{"compound": "Na3TaSe2S2", "space_group": "Fmm2", "method": "r2SCAN+rVV10", "electron effective mass for density of states calculations [mₑ]": 2.3, "effective density of states in the conduction band at 300 K [cm⁻³]": 8.8e+19, "energy separation between the two lowest conduction bands [eV]": 0.02, "hole effective mass [mₑ]": 0.81, "m*_DOS,h [mₑ]": 0.85, "N_v at 300 K [cm⁻³]": 2e+19}